| crystal | space group | functional | aggregate compressional wave velocity VP [km/s] | isotropic aggregate VS [km/s] | Debye temperature derived from elastic moduli [K] |
|---|---|---|---|---|---|
| LiGa | Fd-3m | PBEsol | 4.556 | 2.708 | 365.7 |